r²SCAN+U gives triclinic Ca<sub>2</sub>TiWO<sub>6</sub> (P-1) an electron density-of-states effective mass of 1.1 m_e, an effective DOS N<sub>c</sub> (T = 300 K) of 2.7e+19 cm^-3, a ΔE to next CB (same spin) of 0.35 eV, a m<sub>h</sub> of 3.5 m_e, a m<sub>h</sub>* (DOS) of 7.3 m_e and a N<sub>V</sub> (300 K) of 5e+20 cm^-3.
r²SCAN+U gives triclinic NaMgMn<sub>2</sub>O<sub>4</sub> (P-1) an electron density-of-states effective mass of 5.7 m_e, an effective DOS N<sub>c</sub> (T = 300 K) of 3.4e+20 cm^-3, a ΔE to next CB (same spin) of 1.48 eV, a m<sub>h</sub> of 2.1 m_e, a m<sub>h</sub>* (DOS) of 6.1 m_e and a N<sub>V</sub> (300 K) of 3.8e+20 cm^-3.
r²SCAN predicts that monoclinic Ca<sub>2</sub>AgWO<sub>6</sub> (P2<sub>1</sub>/c) has an electron density-of-states effective mass of 3.0 m_e, an effective DOS N<sub>c</sub> (T = 300 K) of 1.3e+20 cm^-3, a ΔE to next CB (same spin) of 0.00 eV, a m<sub>h</sub> of 3.0 m_e, a m<sub>h</sub>* (DOS) of 8.4 m_e and a N<sub>V</sub> (300 K) of 6.1e+20 cm^-3.
r²SCAN+U gives monoclinic WO<sub>2</sub>F (Pc) an electron density-of-states effective mass of 2.8 m_e, an effective DOS N<sub>c</sub> (T = 300 K) of 1.2e+20 cm^-3, a ΔE to next CB (same spin) of 0.00 eV, a m<sub>h</sub> of 1.8 m_e, a m<sub>h</sub>* (DOS) of 5.5 m_e and a N<sub>V</sub> (300 K) of 3.3e+20 cm^-3.
r²SCAN predicts that orthorhombic AgSO<sub>4</sub> (Pnma) has an electron density-of-states effective mass of 2.4 m_e, an effective DOS N<sub>c</sub> (T = 300 K) of 9.4e+19 cm^-3, a ΔE to next CB (same spin) of 0.12 eV, a m<sub>h</sub> of 2.4 m_e, a m<sub>h</sub>* (DOS) of 6.3 m_e and a N<sub>V</sub> (300 K) of 4e+20 cm^-3.
r²SCAN+rVV10 gives tetragonal SrPtBr<sub>4</sub> (I-4m2) an electron density-of-states effective mass of 1.5 m_e, an effective DOS N<sub>c</sub> (T = 300 K) of 4.6e+19 cm^-3, an E<sub>CB2</sub> − E<sub>CB1</sub> of 3.33 eV, a m<sub>h</sub> of 2.6 m_e, a m<sub>h</sub>* (DOS) of 8.2 m_e and a N<sub>V</sub> (300 K) of 5.9e+20 cm^-3.
r²SCAN+U predicts that monoclinic Li<sub>4</sub>FeAlO<sub>6</sub> (C2) has an electron density-of-states effective mass of 17 m_e, an effective DOS N<sub>c</sub> (T = 300 K) of 1.8e+21 cm^-3, a ΔE to next CB (same spin) of 0.03 eV, a m<sub>h</sub> of 2.3 m_e, a m<sub>h</sub>* (DOS) of 2.8 m_e and a N<sub>V</sub> (300 K) of 1.2e+20 cm^-3.
r²SCAN+U predicts that Cs2VW3O12 (R-3m) has an electron density-of-states effective mass of 1.4 m_e, an effective DOS N<sub>c</sub> (T = 300 K) of 3.9e+19 cm^-3, a ΔE to next CB (same spin) of 0.00 eV, a spin splitting between the conduction band edges of 0.32 eV, a m<sub>h</sub> of 3.6 m_e and a m<sub>h</sub>* (DOS) of 1.8 m_e.
r²SCAN predicts that Hf7TiO16 (P1) has an electron density-of-states effective mass of 18 m_e, an effective DOS N<sub>c</sub> (T = 300 K) of 1.9e+21 cm^-3, an E<sub>CB2</sub> − E<sub>CB1</sub> of 0.03 eV, a m<sub>h</sub> of 2.2 m_e, a m<sub>h</sub>* (DOS) of 2.6 m_e and a N<sub>V</sub> (300 K) of 1.1e+20 cm^-3.
r²SCAN predicts that monoclinic Na<sub>2</sub>AlRh<sub>2</sub>O<sub>6</sub> (C2/m) has an electron density-of-states effective mass of 19 m_e, an effective DOS N<sub>c</sub> (T = 300 K) of 2.2e+21 cm^-3, a ΔE to next CB (same spin) of 1.45 eV, a m<sub>h</sub> of 20 m_e, a m<sub>h</sub>* (DOS) of 23 m_e and a N<sub>V</sub> (300 K) of 2.7e+21 cm^-3.
r²SCAN+U gives PbFe2O(BO3)2 (R32) an electron density-of-states effective mass of 28 m_e, an effective DOS N<sub>c</sub> (T = 300 K) of 3.7e+21 cm^-3, a ΔE to next CB (same spin) of 0.00 eV, a m<sub>h</sub> of 5.2 m_e, a m<sub>h</sub>* (DOS) of 9.3 m_e and a N<sub>V</sub> (300 K) of 7.1e+20 cm^-3.
r²SCAN predicts that monoclinic GaNbO<sub>4</sub> (C2/m) has an electron density-of-states effective mass of 5.1 m_e, an effective DOS N<sub>c</sub> (T = 300 K) of 2.9e+20 cm^-3, an E<sub>CB2</sub> − E<sub>CB1</sub> of 0.31 eV, a m<sub>h</sub> of 3.3 m_e, a m<sub>h</sub>* (DOS) of 9.7 m_e and a N<sub>V</sub> (300 K) of 7.6e+20 cm^-3.
r²SCAN+rVV10 predicts that orthorhombic Ba<sub>2</sub>MgBi<sub>2</sub> (Cmc2<sub>1</sub>) has an electron density-of-states effective mass of 0.21 m_e, an effective DOS N<sub>c</sub> (T = 300 K) of 2.4e+18 cm^-3, an E<sub>CB2</sub> − E<sub>CB1</sub> of 0.45 eV, a m<sub>h</sub> of 0.51 m_e, a m<sub>h</sub>* (DOS) of 0.54 m_e and a N<sub>V</sub> (300 K) of 1e+19 cm^-3.
r²SCAN predicts that rhombohedral Cs<sub>2</sub>NiPu<sub>3</sub>O<sub>12</sub> (R-3m) has an electron density-of-states effective mass of 5.2 m_e, an effective DOS N<sub>c</sub> (T = 300 K) of 3e+20 cm^-3, a ΔE to next CB (same spin) of 0.00 eV, a spin splitting between the conduction band edges of 0.34 eV, a m<sub>h</sub> of 2.5 m_e and a m<sub>h</sub>* (DOS) of 1.5 m_e.
r²SCAN+rVV10 gives monoclinic C<sub>7</sub>H<sub>4</sub>N<sub>4</sub>O<sub>3</sub>Zn (P2<sub>1</sub>/c) an electron density-of-states effective mass of 3.2 m_e, an effective DOS N<sub>c</sub> (T = 300 K) of 1.4e+20 cm^-3, an E<sub>CB2</sub> − E<sub>CB1</sub> of 0.00 eV, a m<sub>h</sub> of 11 m_e, a m<sub>h</sub>* (DOS) of 7.1 m_e and a N<sub>V</sub> (300 K) of 4.8e+20 cm^-3.
r²SCAN predicts that monoclinic AgGeTaO<sub>5</sub> (C2/c) has an electron density-of-states effective mass of 0.63 m_e, an effective DOS N<sub>c</sub> (T = 300 K) of 1.3e+19 cm^-3, an E<sub>CB2</sub> − E<sub>CB1</sub> of 0.17 eV, a m<sub>h</sub> of 7.2 m_e, a m<sub>h</sub>* (DOS) of 12 m_e and a N<sub>V</sub> (300 K) of 1e+21 cm^-3.